Computed values

r²SCAN gives Ta segregated at the Σ9 (114)[1-10] symmetric tilt grain boundary in bcc Mo (1 solute atom per 0.84 nm²) (remark: only its sign was checked against measurements) a free-surface minus interface segregation energy per solute atom (Rice-Wang, negative = embrittling), with the most stable site on either fracture surface of 0.45 eV and an areal change in separation energy caused by the solute, for the most favorable site on either fracture surface of 0.09 J/m². HSE06 ΔSCF on r2SCAN geometries gives a Ga atom (neighbours O at 1.83, 1.86 and 1.93 Å; H at 1.58 Å; nearest metal Zn at 2.98 Å; 1.58 Å from the defect) at interstitial H (charge -1; as H on metal; nearest metals Ga at 1.6 Å, In at 2.2 Å, Zn at 3.2 Å, Zn at 3.3 Å and Zn at 3.3 Å) in amorphous In-Ga-Zn oxide (In:Ga:Zn = 3:1:2) (remark: not checked against measurements; a learned potential made the glass; usually not the lowest form at this charge; without the cell's charged background, about 0.2 eV higher per unit of positive charge) a Ga 2p core-level binding energy shift relative to the Ga average in the defect-free film of -0.36 eV.